We ran PBE0-D3(BJ)/SMD//B3LYP-D4 on the Si-N cleavage reaction in silicon nitride wet etching by aqueous HF2⁻ (model cluster Si(NH2)2F-NHSiH3) (no further explicit waters, etchant at 1 mol/L, associative path) (remark: this method missed its lab check; probably overstates the barrier, as another protonated group would leave first; with so few waters the separated reactants lie too high, so the etchant seems too reactive; ωB97M-V's Si-N barriers are far below those from measured etch rates) and found that its Δ‡G at 25 °C (greatest increase from the reactants or any preceding local minimum, counting those off the path) is 56.3 kJ mol⁻¹ and its log10 of the per-bond transition state theory rate in s⁻¹ at 25 °C in 1 M etchant is 2.9.
When the reaction Al(CH3)F2* → AlF2* + CH3* on Al/Co-terminated CoAl(110) is calculated with r2SCAN+rVV10//rev-vdW-DF2 (remark: this method puts whole depositions too far uphill; the slab's lower magnetic state isn't used), the surface reaction energy ΔE, each adsorbate in its own cell is -0.44 eV.
When one Sn atom on suspended single-layer 1H-MoSe2 with a vacancy cluster of one Mo plus its six nearest-neighbour Se atoms is calculated with r2SCAN+rVV10 (remark: this method missed its lab check; the empty opening is metastable), the E_b at the lowest-energy site, relative to the free atom (positive = bound) is 6.87 eV, the formation energy at the most stable site, referenced to bulk Sn is -3.48 eV and the energy at the global minimum site vs. adatom on the pristine sheet is -5.76 eV.
We ran HSE06 on r2SCAN+rVV10 geometries on a slab model of the tetragonal ZrO2 (112) surface (P42/nmc, free-standing, 8 cation layers) (indices based on a 3.6 × 3.6 × 5.2 Å unit cell, -1.5% in-plane biaxial strain, no adsorbates) (remark: this method missed its lab check; the k-mesh can miss a band edge) and found that its average bulk-referenced IP of the two surfaces is 7.82 eV.
We ran r2SCAN on Fe on In's site at the antiphase boundary on (110) in InAs in F-43m (after sliding sideways from the ideal structure, charge 0) (remark: not checked against measurements; the reference site may not be converged) and found that its E_seg at the site nearest the fault plane, negative for binding is 0.137 eV and its E_seg at the most stable site near the fault, negative for binding is -0.025 eV.
We ran r2SCAN-D4//ωB97X-D3(BJ) on the gas-phase insertion reaction of SiH2 with Al(CH3)2Cl giving Al(SiH2Cl)(CH3)2 and found that its H(products) − H(reactants) at 298 K is -163.8 kJ mol⁻¹.
We ran PBEsol + Boltzmann transport with a constant mean free path on 1T-NiTe2 in P-3m1 (r2SCAN-optimized geometry) (remark: not checked against measurements; without dispersion, so weakly bound layers or chains may lie too far apart) and found that its Δρ_⊥/ρ_0 (orbital, averaged over three axes, Bλ = 100 T·nm) is 1.9 %, its Δρ_⊥/ρ_0 (orbital, averaged over three axes, Bλ = 1000 T·nm) is 51 %, its longitudinal Lorentz-force magnetoresistance Δρ/ρ_0 (three-axis mean, B × mean free path = 100 T nm) is 1.1 % and its longitudinal Lorentz-force magnetoresistance Δρ/ρ_0 (three-axis mean, B × mean free path = 1000 T nm) is 28 %.
When an O atom (neighbours Ga at 1.83 Å (which has 4 O), In at 2.12 Å (6 O), In at 2.18 Å (6 O)) in a-In-Ga-O (cation ratio In:Ga = 2:1) (defect-free, melt-quenched sample 1) is calculated with HSE06 ΔSCF on r2SCAN geometries (remark: not checked against measurements; a learned potential made the glass), the O 1s chemical shift in binding energy, referenced to the average of all O sites in the defect-free film is -0.32 eV.
We ran r2SCAN+rVV10 on one copper atom on free-standing monolayer 1H-WS2 with a vacancy of one tungsten and three of its sulfur neighbours (cut from the upper face) (initial adsorption site, atom arriving from below) (remark: this method missed its lab check) and found that its height above the mid-plane of the sheet is -0.30 Å.
When the reaction Si-CH3 + HF → Si-F + CH4 of one molecule with one Si-CH3 bond in porous organosilicate glass (SiCOH) with two methyl groups to three Si (modelled as Si27C18O45H54) (at one 1.84 Å bond picked for a low transition state, with the attacked Si bonded to O at 1.62, O at 1.62, O at 1.63 and C at 1.84 Å, and the leaving C to H at 1.09, H at 1.09, H at 1.10 and Si at 1.84 Å at angles of 110°, 111° and 111° to the bond, with the molecule beside it, before it reacts) is calculated with r2SCAN+rVV10 (remark: the glass is a bond-switching model), the distance between the attacked Si and the leaving C is 1.84 Å, the distance from the molecule-derived F to the attacked Si site is 4.13 Å, the separation of the migrating hydrogen from the molecule-derived fluorine is 0.95 Å and the d(C_leaving–H_transferred) is 3.04 Å.
When an ordered monolayer of the sulfonic acid C10H5F17O3S (R-SO3H → RSO3* + H*, R = 1H,1H,2H,2H-perfluorodecyl, H* on a surface anion) on bare (001)-oriented monoclinic WO3 surface (molecules packed at 1.84 per nm², 1 to a cell) is calculated with rev-vdW-DF2 (remark: protons moved, so the layer isn't quite the equation's product), the total number of gauche linkages in the tails is 0 per cell, the average number of bonds anchoring the adsorbate to the surface is 1 per molecule and the O_ads–W_surf bond distance is 2.25 Å.
When the gas-phase reaction MgCp(NEt2) → MgCp + NEt2 is calculated with ωB97M(2)//PBE0-D3(BJ) (remark: not checked against measurements), the bond dissociation enthalpy, ΔH_298 is 288.1 kJ mol⁻¹.